Calculated properties

YMnPt (P-62m); r2SCAN; density: 9.26 g/cm³; energy above competing phases: 9 meV/atom; cohesive energy: 5.24 eV/atom; states at Fermi level: 0.77 per eV per atom